According to DFT (r2SCAN), a (010)-oriented surface of MnCuSrTe3 in P21/m (8.3-Å-thick slab) has a mean nearest-neighbour (NN) spacing of 2.700 Å, a slab thickness between the outermost nuclei of 7.413 Å and a minimum distance between any two atoms of 2.520 Å. At the DFT (PBEsol) level, a (11-20)-oriented surface of Y3PS2 in P-3m1 (5.8-Å-thick slab) shows a work function Φ of 2.96 eV. According to DFT (PBEsol), a (100)-oriented surface of potassium orthovanadate in I-42m (5.6-Å-thick slab) has an ionization energy of 3.73 eV. At the MS-B86bl level, NiMnP in P4/nmm shows a DOS near EF (about ±0.2 eV) of 0.701 states/eV per atom, a spin polarization near the Fermi level of 13.23 % and a maximum spin magnetic moment on a single atom of 3.598 μB. According to DFT (PBEsol), a (010)-oriented surface of ReMn3O6 in P21/c (5.2-Å-thick slab) (remark: not the ground state) has a magnetic moment of 1.38 μB per atom. According to DFT (PBEsol), a neutral missing iron atom (site 1 of 4) in PdFe15 in Pm-3m (supercell size: 32 atoms) has a DOS near EF (about ±0.4 eV) of 0.993 states/eV per atom, a spin polarization near the Fermi level of 11.93 %, a net spin magnetic moment per cell of 68.17 μB and a maximum spin magnetic moment on a single atom of 2.476 μB. At the hybrid DFT (HSE06) level, Pb5CdS6 in C2/m shows a computed Eg of 1.34 eV. At the evGW0@PBEsol level, a neutral arsenic-on-phosphorus antisite defect in Al3Ga2PAs4 in R3m (supercell size: 70 atoms) shows a computed widest band gap in the vicinity of the Fermi level of 2.017 eV and a computed energy of the lowest unoccupied state relative to the highest occupied state of 2.017 eV. At the hybrid DFT (HSE06) level, In6GaAsP2Sb4 in Cm (remark: doubtful: it includes the strain energy of another functional's geometry) shows an E_mix (ref. In6GaAs3Sb4 and In6GaP3Sb4, both Cm) of -2.290 meV/atom. At the r²SCAN+SOC level, a substitutional chlorine impurity at the sulfur site in VAg3SSe3 in R3m (1 out of 4) shows a net spin magnetic moment per cell of 1.006 μB, a maximum spin magnetic moment on a single atom of 1.284 μB and a maximum magnitude of the site-projected orbital moment of 0.017 μB. According to DFT-LDA, CrY3BeS7 in P63 (remark: not the ground state) has a maximum spin magnetic moment on a single atom of 2.614 μB. According to hybrid DFT (HSE06), Ga22Li2Ge3 in P1 (middle one of the dopant pairs) (remark: doubtful: it includes the strain energy of another functional's geometry) has a pair interaction energy (negative = attractive) of -0.911 eV. According to r²SCAN+SOC, the (11-20) surface of Ba2Pt in R-3m (9.0 Å film) has a work function Φ of 2.27 eV. According to r²SCAN+rVV10, a substitutional platinum impurity at the palladium site (next to 4 Cu, 5 Pd and 3 Y) in Cu5Pd5Y2 in Pmmm (1 out of 10) has a DOS near EF (about ±0.4 eV) of 0.309 states/eV per atom. According to MACE-MPA-0 (machine-learned potential), the (110) surface of CoNi2 in C2/c (10.6 Å film) has an E_surf of 2.72 J m-2. At the r²SCAN+rVV10 level, a substitutional mercury impurity at the zinc site in ZnMnSr2O2S2 in Cm (1 out of 4) shows a net spin magnetic moment per cell of 0.000 μB and a maximum spin magnetic moment on a single atom of 3.894 μB.